formula; symmetry; system; theory; remark; result
yttrium manganese chromium oxide Y2MnCrO6; P21/c, no. 14; (010)-oriented surface, terminated by 2 O over Y, pattern: 2 of 2 that end so; r2SCAN+U; -; direction-averaged surface stress (tensile positive) -0.1 N/m
tellurium dioxide; Fdd2, no. 43; substitutional carbon impurity at the oxygen site (C_O); HSE06; -; "(4+/3+) charge transition level above the VBM 1.65 eV; (4+/3+) charge transition level below the CBM 2.75 eV; (0/2-) charge transition level above the VBM 2.80 eV; (0/2-) charge transition level below the CBM 1.60 eV"
magnesium titanium oxide Mg6TiO8; Fm-3m, no. 225; substitutional lithium impurity at the magnesium site (Li_Mg); r2SCAN with HSE06 band edges; further charges may be stable; emission FWHM at room temperature for electron capture in charge state 0 0.76 eV
CdI2-type germanium diiodide; P-3m1, no. 164; (10-10)-oriented surface, terminated by I over Ge; r2SCAN+rVV10; -; out-of-plane displacement of outer iodine atoms (positive away from the slab centre) -0.04 Å
β-silver gallium oxide; -; (100)-oriented surface, terminated by O over Ga, AgO and AgGaO, from the bulk band edges; r²SCAN; -; ionization energy 6.29 eV
lanthanum yttrium oxide La3Y13O24; C2, no. 5; (001)-oriented surface, terminated by La3YO6 over YO2, from the bulk band edges; r²SCAN; -; electron affinity 0.03 eV
bismuth diselenide; C2/m, no. 12; substitutional arsenic impurity at the selenium site (As_Se), Wyckoff position 4i (0.42, 0, 0.04), at the chemical potential limit that most favours the defect; r2SCAN+rVV10 with HSE06 band edges; further charges may be stable; energy of defect formation with the Fermi level at the gap centre 0.96 eV
diamond cubic Si; Fd-3m; Sn on Si's site next to interstitial Co; HSE06; at or just beyond a band edge in HSE06; "(1+/0) charge transition level above the VBM 1.14 eV; (1+/0) charge transition level below the CBM 0.00 eV"
rubidium thulium copper bromide Rb3Tm2Cu4Br13; Pn-3, no. 201; (100)-oriented surface, terminated by Br (out of Rb3Br5) over 2 Cu, from the bulk band edges; r2SCAN+rVV10; 4f levels left out; ionization energy 5.68 eV
aluminum nitride; -; sodium interstitial migration, wurtzite, q = +1; CCSD(T) embedded in RPA+; "r2SCAN's barrier changed by +0.40 eV from the smaller supercell to the larger, so it may not be converged in the cell's size; r2SCAN's value in the smaller cell, where this and the later corrections are taken, differs from the larger cell's by 0.42 eV; this method missed its lab check"; migration barrier in the (0 0 1) plane 1.58 eV
parascandolaite (potassium magnesium trifluoride); -; missing fluorine atom (v_F); r2SCAN with HSE06 band edges; -; "ZPL position for hole capture by a center of charge 0 6.97 eV; Franck-Condon shift d_FC for capture of a hole by a center of charge 0 1.80 eV; mean energy of the phonons coupled to hole capture by a centre of charge 0 48 meV; lower limit on the Huang–Rhys factor for hole capture by a center of charge 0 37.4; classical energy barrier for hole capture by multiphonon emission at charge 0 3.73 eV; free-to-bound emission peak (radiative hole capture, initial q = 0) 5.17 eV"
barium magnesium arsenide BaMg5As4; P-3m1, no. 164; substitutional lanthanum impurity at the barium site (La_Ba), under the most favorable growth conditions for the defect; r2SCAN with HSE06 band edges; -; energy of defect formation with the Fermi level at the gap centre -0.43 eV